Calculations on the reaction Al(CH3)ClI* → Al(CH3)Cl* + I* on Al-terminated Al3Ti(110) with harmonic transition-state theory on r2SCAN+rVV10//rev-vdW-DF2 (remark: the same calculation in rev-vdW-DF2 missed its lab check on barriers) yield a log10 of the forward rate constant in s⁻¹ at 200 °C of 12.0, a log10 of the forward rate constant in s⁻¹ at 300 °C of 12.0, a log10 of the forward rate constant in s⁻¹ at 400 °C of 12.0, a log10 of the reverse rate constant in s⁻¹ at 300 °C, per site at unit coverages of 12.0 and a base-10 logarithm of the reactive sticking coefficient at 300 °C of 0.0.
With r2SCAN on PBEsol geometries, we obtain for Mg on Mo's site at the 1/2⟨111⟩ 71° mixed dislocation in Mo [Im-3m] (Burgers vector 1/2⟨111⟩, line along ⟨111⟩, glide plane (110), one defect per 8.1 Å of line) (remark: this method missed its lab check in other metals) a defect–dislocation binding energy, positive for attraction of 0.56 eV.
Calculations on aqueous [FeF2(OH)(H2O)]⁻ (distorted tetrahedral, quintet) with B3LYP-D4/C-PCM with no outer waters yield a maximum harmonic frequency ω_max of 3832 cm⁻¹.
With HSE06 on r2SCAN+rVV10 geometries, we obtain for wurtzite AlN with Mg on 16.7% of the cation sites and Ta on 8.33% of the cation sites ((0001) film at +2% biaxial strain, one quasi-random Al36Mg8Ta4N48 cell, uniform polarization reversal through the layered hexagonal structure) (remark: not checked against measurements) an activation barrier for ferroelectric switching of 184.0 meV per formula unit.
With DD-PBE0, we obtain for H_i defect in amorphous In-Ga oxide, cation ratio In:Ga = 1:1 (EF at the CBM, referenced to ½H₂) (remark: a learned potential made the glass; not checked against measurements; some of its traps are shallow in r2SCAN, and may ionise in a larger cell) a standard deviation of the defect formation energy across sites (q = -1) of 0.40 eV.
With PBE0-D3(BJ), we obtain for the gas-phase reaction CH3CH(OH)CH2NCH2 → CH3CHOH + CH2NCH2 (remark: not checked against measurements) a molar reaction enthalpy at 298 K of 294.2 kJ mol⁻¹ and a reaction entropy ΔS at T = 298 K and p = 1 bar of 192 J/(mol K).
Calculations on initially bare Cu(100), after adsorbing 11.8 I per nm² (1.01 nm² cell) with r2SCAN+rVV10 (remark: a rebuilt layer, which a real surface needn't reach) yield a mean Bader charge before the modification, lifted surface Cu bonded to 3 I of the added atoms of -0.02 e, a mean Bader charge of lifted surface Cu bonded to 3 I from the added atoms, after modification of 0.38 e, a pre-modification mean bond distance of intact back bonds to Cu for lifted surface Cu coordinated by 3 added I of 2.516 Å and a mean Cu–Cu back-bond length after modification (intact bonds, lifted surface Cu bound to 3 added I) of 2.432 Å.
With HSE06 ΔSCF on r2SCAN geometries, we obtain for an In atom (with a share of the trapped electrons; neighbours O at 2.06, 2.14 and 2.17 Å; nearest metal In at 2.84 Å; 1.57 Å from the defect) at an O vacancy holding one H (charge -1; as H on metal; the missing O was bonded to 2 In and 1 Zn; nearest metals In at 1.6 Å, In at 1.8 Å, Zn at 2.2 Å, Zn at 2.6 Å and In at 3.4 Å) in InGaZnO₄ in a low-density amorphous state at 5.24 g/cm³ (remark: not checked against measurements; a learned potential made the glass; metals trap two of the electrons, and in HSE06 such forms are almost never as stable as charge +1; without the cell's charged background, about 0.2 eV higher per unit of positive charge) an In 3d XPS binding energy shift vs. the mean over In atoms in the defect-free film of -0.50 eV.
Calculations on KNbO₃ perovskite ((001)-oriented film under 0% biaxial strain, space group R3m) with DD-PBE0 on r2SCAN+rVV10 geometries (remark: not checked against measurements) yield a theoretical energy gap of 3.73 eV.
Calculations on the reaction Ti(CH3NCH2)(N(CH3)2)* → Ti(N(CH3)2)* + CH3NCH2* on Si/Ti-terminated C54-TiSi2(131) (axes a < b < c) with r2SCAN+rVV10//rev-vdW-DF2 (remark: this method puts whole depositions too far uphill) yield an energy of reaction with all species adsorbed separately of 0.96 eV.
Calculations on Sn(NMe2)4 adsorbed on TiN(111), with a full layer of O in the places of the next N, and H on one O in three (non-dissociative adsorption, θ = 1.08 nm⁻²) with vdW-DF2 (remark: not checked against measurements; an idealized termination; at best metastable, as a reacted form is lower in r2SCAN+rVV10) yield an adsorption energy, negative when adsorption is favourable of -1.15 eV.
With PBEsol + non-self-consistent spin-orbit coupling on rescaled r2SCAN geometries, we obtain for a free-standing 0.41 nm thick (100) film of Au [Fm-3m] (2 atomic layers) a DOS at EF of 0.351 states/(eV atom).